First-principles data

Formula & Symmetry & Functional & Calculated band gap [eV] \\
\hline
GeMoO4 & P21/c & r2SCAN & 0.2 \\
Ir$_{3}$Si$_{2}$ & P$\bar{3}$m1 & r2SCAN & 0.0 \\